hydroxylated monoclinic ZrO₂(1̄11) at a bridging-OH density of 4.5 nm⁻², ordered monolayer of the silanetriol C18H40O3Si (O-H* + R-Si(OH)3 → O-Si(OH)2R* + H2O, R = octadecyl), areal density 4.51 nm⁻², 2-molecule supercell
functional: r2SCAN+rVV10 on rev-vdW-DF2 geometries
remark: not checked against measurements; the silanes aren't cross-linked; includes a rearrangement of the surface
reaction energy per molecule relative to the uncoated surface and gas-phase molecules (negative = favorable): -2.55 eV

bare Pt(111), ordered monolayer of the carboxylic acid C19H38O2 (R-COOH → RCOO* + ½ H2, R = octadecyl), 5 molecules per nm², 1 per cell
functional: optB88-vdW on rev-vdW-DF2 geometries
remark: not checked against measurements
reaction energy per molecule relative to the uncoated surface and gas-phase molecules (negative = favorable): -2.33 eV

uncoated beta-Ga₂O₃(010), ordered monolayer of the amine C8H19N (R-NH2 → RNH2*, R = octyl), areal density 1.46 nm⁻², 1-molecule supercell
functional: optB88-vdW on rev-vdW-DF2 geometries
remark: not checked against measurements; the uncoated surface has a lower, rebuilt form
reaction energy per molecule relative to the uncoated surface and gas-phase molecules (negative = favorable): -2.96 eV

pristine Au(111), ordered monolayer of the amine C6H7N (R-NH2 → RNH2*, R = phenyl), areal density 3.43 nm⁻², 1-molecule supercell
functional: optB88-vdW on rev-vdW-DF2 geometries
remark: not checked against measurements; without the herringbone reconstruction
reaction energy per molecule relative to the uncoated surface and gas-phase molecules (negative = favorable): -0.96 eV

bare hexagonal La2O3(0001), ordered monolayer of the sulfonic acid C10H5F17O3S (R-SO3H → RSO3* + H*, R = 1H,1H,2H,2H-perfluorodecyl, H* on a surface anion), 2.99 molecules per nm², 2 per cell
functional: rev-vdW-DF2
remark: not checked against measurements; includes a rearrangement of the surface
reaction energy per molecule relative to the uncoated surface and gas-phase molecules (negative = favorable): -3.21 eV
area-normalised energy of reaction between the uncoated substrate and the vapour (negative when exothermic): -9.6 eV/nm²

clean MgO(100), ordered monolayer of the amine C10H6F17N (R-NH2 → RNH2*, R = 1H,1H,2H,2H-perfluorodecyl), areal density 2.84 nm⁻², 1-molecule supercell
functional: optB88-vdW on rev-vdW-DF2 geometries
remark: not checked against measurements
reaction energy per molecule relative to the uncoated surface and gas-phase molecules (negative = favorable): -1.95 eV

pristine Ir(111), ordered monolayer of the thiol C11H25NS (R-SH → RS* + ½ H2, R = 11-aminoundecyl), areal density 5.24 nm⁻², 1-molecule supercell
functional: BEEF-vdW on rev-vdW-DF2 geometries
remark: not checked against measurements; a thicker slab probably binds a little more strongly
reaction energy per molecule relative to the uncoated surface and gas-phase molecules (negative = favorable): -2.12 eV

pristine Rh(111), ordered monolayer of the amine C10H6F17N (R-NH2 → RNH2*, R = 1H,1H,2H,2H-perfluorodecyl), areal density 2.3 nm⁻², 1-molecule supercell
functional: optB88-vdW on rev-vdW-DF2 geometries
remark: not checked against measurements
reaction energy per molecule relative to the uncoated surface and gas-phase molecules (negative = favorable): -2.36 eV